| formula | space group | functional | density of states N(E) averaged over approximately E_F ± 0.4 eV [states/eV per atom] |
|---|---|---|---|
| Cu4SnPbTe6 | Cm, No. 8 | LDA | 0.384 |